Computed values

Formula & Space group & System & Theory & Result \\
\hline
delta-NiIn & - & (1 1 0) surface plane & r2SCAN & r²SCAN adsorption energy E$_{ads}$ of molecularly adsorbed H$_{2}$O -0.25 eV \\
monoclinic hafnium tungstate & C2/c & - & HSE06 & computed energy gap 5.02 eV \\